DFT results

Task: estimate the HSE06-D3//r²SCAN+rVV10 result for BMe3 adsorbed on α-cristobalite SiO2(101) with 4.9 single silanols per nm² (coverage 0.61 per nm², intact) (remark: the same calculation in r2SCAN+rVV10 missed its lab check).
Answer: E_ads (negative for stable adsorption) -0.42 eV

Task: estimate the r²SCAN+rVV10 result for H2S adsorbed on bare Si(111), with adatoms and rest atoms (2×2) (coverage 0.65 per nm², intact) (remark: this method missed its lab check; at best metastable, as a reacted form is lower in r2SCAN+rVV10).
Answer: E_ads (negative for stable adsorption) -0.35 eV

Task: estimate the r²SCAN+rVV10 result for CF₄ adsorbed on the hydroxylated (0001) surface of α-Al₂O₃, with 15.3 bridging OH groups per nm² (coverage 0.73 per nm², intact) (remark: not checked against measurements).
Answer: E_ads (negative for stable adsorption) -0.28 eV

Q: What does r²SCAN+rVV10//rev-vdW-DF2 give for MoOCl3 adsorbed on Mo(321) (remark: the same calculation in rev-vdW-DF2 missed its lab check; some starts fell apart, so it may be short-lived)?
A: The adsorption energy (negative values indicate binding) is -6.96 eV and the ΔEf [Mo(s), HCl(g), H₂O(g), H₂(g) reference] is -7.43 eV.

Task: estimate the RPBE//rev-vdW-DF2 result for HI(ads) on Cl-precovered Ru(0001) with an Cl areal density of 7.9 × 10^14 cm⁻² (1.02 nm² cell) (remark: the same calculation in rev-vdW-DF2 missed its lab check on clean surfaces; an adsorbed state may be short-lived).
Answer: adsorption energy (negative values indicate binding) 0.10 eV

Q: What does rev-vdW-DF2//r²SCAN+rVV10 give for W(NtBu)2(NMe2)2 adsorbed on fluorinated monoclinic HfO2(-111), with 18.3 F per nm² (coverage 0.57 per nm², intact) (remark: not checked against measurements; the surface is metastable, as it has a lower form; a bond of the surface opens)?
A: The E_ads (negative for stable adsorption) is -1.24 eV.

Q: What does rev-vdW-DF2//r²SCAN+rVV10 give for SiMe4 adsorbed on hydroxylated anatase TiO2(001), with 4.7 terminal OH per nm² (coverage 0.78 per nm², intact) (remark: not checked against measurements; the real surface's reconstruction is left out)?
A: The E_ads (negative for stable adsorption) is -0.39 eV.